Calculated properties

RPBE gives the asymmetric 8.9° tilt grain boundary about [111], (0 1 -1)/(1 5 -6) in fcc Cu (remark: not checked against measurements; a lower structure may exist; may depend on the cell's size) an EGB of 0.44 J m⁻².

r2SCAN meta-GGA gives the Σ13 (431)/[-111] symmetric tilt boundary in a bcc iron bicrystal (remark: this method missed its lab check; r2SCAN probably overstates its magnetism) an EGB of 1.300 J m⁻² and a GB excess volume per unit area of 0.18 Å.

r2SCAN meta-GGA gives the (-1 1 11)/(-7 7 5) asymmetric [110] tilt boundary with a misorientation of 55.9° in CsCl-structured RuAl (remark: not checked against measurements) an EGB of 1.7 J m⁻².

GGA-PBEsol predicts that the Σ77 (8-23)[11-2] symmetric tilt grain boundary in CsCl-type IrAl (remark: not checked against measurements) has an EGB of 1.559 J m⁻².

r2SCAN meta-GGA gives the (42-61) twin boundary in WC-type WC (remark: not checked against measurements; a lower structure may exist) an EGB of 4.102 J m⁻² and an excess volume per area, ΔV/A of 0.36 Å.

RPBE predicts that the Σ17(530)[001] STGB in fcc Al (remark: the same calculation in r2SCAN missed its lab check) has an EGB of 0.470 J m⁻².

r2SCAN meta-GGA predicts that the (5 1 3)//(-5 2 1) asymmetric boundary (78°) in MnP-structured NiSi (remark: not checked against measurements) has an EGB of 0.98 J m⁻².

r2SCAN meta-GGA gives the Σ49 (853)[-111] symmetric tilt grain boundary in fcc Ir (remark: this method missed its lab check) an EGB of 1.638 J m⁻² and an excess volume per area, ΔV/A of 0.30 Å.

GGA-PBEsol gives the (-201) twin boundary in monoclinic ZrO2 (remark: not checked against measurements) an EGB of 1.403 J m⁻².

r2SCAN meta-GGA predicts that the Σ7 (41-50)[0001] symmetric tilt grain boundary in hcp Hf (remark: this method missed its lab check; a lower structure may exist; may depend on the cell's size; the boundary is a wide layer) has an EGB of 0.770 J m⁻² and a GB excess volume per unit area of 0.14 Å.

r2SCAN meta-GGA gives the Σ5 (210)[001] symmetric tilt grain boundary in diamond-cubic Si (remark: not checked against measurements) an EGB of 0.424 J m⁻² and a GB excess volume per unit area of 0.03 Å.

RPBE gives the asymmetric 46.4° grain boundary (12 -11 5)/(16 -3 -5) (Σ29) in bcc Mo (remark: not checked against measurements) an EGB of 1.95 J m⁻².

GGA-PBEsol predicts that the Σ5 (790)/(11 -3 0)[001] asymmetric tilt grain boundary in bcc W (remark: the same calculation in r2SCAN missed its lab check) has an EGB of 2.765 J m⁻².

GGA-PBEsol gives the Σ9 (111)/(-1-15)[1-10] asymmetric tilt grain boundary in fcc Rh (remark: the same calculation in r2SCAN missed its lab check) an EGB of 1.372 J m⁻².

RPBE gives the Σ25 (534)[11-2] symmetric tilt grain boundary in bcc Ta (remark: the same calculation in r2SCAN missed its lab check) an EGB of 1.180 J m⁻².

r2SCAN meta-GGA gives the Σ57 (558)[1-10] symmetric tilt grain boundary in bcc Nb (remark: this method missed its lab check) an EGB of 0.798 J m⁻² and an excess volume per area, ΔV/A of 0.06 Å.

r2SCAN meta-GGA gives the asymmetric 64° (8 -9 1 12)/(3 2 -5 -18) grain boundary in hcp Ru (remark: not checked against measurements) an EGB of 2.11 J m⁻².

GGA-PBEsol predicts that the Σ37 (610)[001] symmetric tilt grain boundary in diamond-cubic Ge (remark: not checked against measurements; may depend on the cell's size) has an EGB of 0.509 J m⁻².

r2SCAN meta-GGA predicts that the Σ27 (115)[1-10] symmetric tilt grain boundary in fluorite CoSi2 (remark: not checked against measurements) has an EGB of 1.017 J m⁻² and an excess volume per area, ΔV/A of 0.32 Å.

GGA-PBEsol predicts that the non-symmetric (7 -5 10)/(3 -1 22) boundary between C11b MoSi2 crystallites misoriented by 64° (remark: not checked against measurements) has an EGB of 2.35 J m⁻².

r2SCAN meta-GGA predicts that the twin boundary in TaN (WC-type, twin plane (30-31)) (remark: not checked against measurements) has an EGB of 2.506 J m⁻² and an excess volume per area, ΔV/A of 0.67 Å.

GGA-PBEsol gives the Σ67 (337)[1-10] symmetric tilt grain boundary in rock-salt TiN (remark: not checked against measurements) an EGB of 2.803 J m⁻².

RPBE predicts that the Σ59 (7-13)[11-2] symmetric tilt grain boundary in rock-salt TaC (remark: not checked against measurements) has an EGB of 2.148 J m⁻².

r2SCAN meta-GGA predicts that the Σ31 (7-32)[11-2] symmetric tilt grain boundary in CsCl-type RhAl (remark: not checked against measurements) has an EGB of 1.636 J m⁻² and an excess volume per area, ΔV/A of 0.43 Å.

GGA-PBEsol gives the (31-44)-twin boundary in WC-prototype MoP (remark: not checked against measurements) an EGB of 1.631 J m⁻².

GGA-PBEsol gives the Σ9 (221)[1-10] symmetric tilt grain boundary in rock-salt MgO (remark: not checked against measurements) an EGB of 2.165 J m⁻².

r2SCAN meta-GGA predicts that the (3 3 10)[1-10] symmetric tilt grain boundary in C11b WSi2 (remark: not checked against measurements) has an EGB of 2.247 J m⁻² and an excess volume per area, ΔV/A of 0.29 Å.

r2SCAN meta-GGA predicts that the Σ7 (111) twist grain boundary in fcc Ag (remark: this method missed its lab check) has an EGB of 0.211 J m⁻² and an excess volume per area, ΔV/A of 0.15 Å.

GGA-PBEsol predicts that the asymmetric 69° (-7 -1 -4)/(-1 -2 3) boundary in a θ-CuAl2 bicrystal (remark: not checked against measurements; a lower structure may exist) has an EGB of 0.45 J m⁻².

r2SCAN meta-GGA predicts that the (10-14)[1-210] symmetric tilt grain boundary in AlB2-type TiB2 (remark: not checked against measurements) has an EGB of 3.01 J m⁻² and an excess volume per area, ΔV/A of 0.30 Å.